DFT results

With r²SCAN+rVV10, we obtain for As₆Sn₂Sr₅ (Pbam, No. 55) a calculated VBM–CBM gap of 0.4 eV.
Calculations on Bi4MgO8 (P-1) with HSE06 hybrid DFT yield a calculated VBM–CBM gap of 1.7 eV.